{"formula": "H_i near the HfO2/InAs(001) interface with In termination", "case": "1.3 Å into the InAs from interface 1, the upper cation-terminated (001) face of InAs against HfO2, bonded to 1 O at charge +1, bonded to 1 O at charge -1", "xc": "DFT (r2SCAN)", "remark": "one site in one model; one charge is only metastable; its depth differs with its charge; the same calculation in HSE06 missed its lab check", "(+1/0) charge transition level above the VBM of InAs [eV]": 2.20}